First-principles data

Formula & Symmetry & Case & Functional & Remark & Isotropic HFCC of ²⁹Si [MHz] & ²⁹Si dipolar hyperfine coupling T (A∥ = a_iso + 2T) [MHz] \\
\hline
diamond cubic Si & - & C_Si–Te_Si, charge +1, spin 1/2, about C3v symmetry, nucleus: Si with 1 C at 1.92 Å and 3 Si at 2.36 to 2.41 Å, 1.92 Å from the atom with the most spin, mean of 3 alike & DD-PBE0 on HSE06 geometries & sensitive to the k-mesh; rough, as it's sensitive to the k-mesh; the isotropic part lacks core polarization & 16.9 & 0.49 \\
3C-SiC & F-43m & B_C–H_i, 3C polytype, charge +1, spin 1/2, about C2v symmetry, nucleus: Si with 4 C at 1.88 to 1.90 Å, 4.78 Å from the atom with the most spin, mean of 2 alike & DD-PBE0 on HSE06 geometries & probably depends on the cell's size; the isotropic part lacks core polarization & 4.19 & -2.22 \\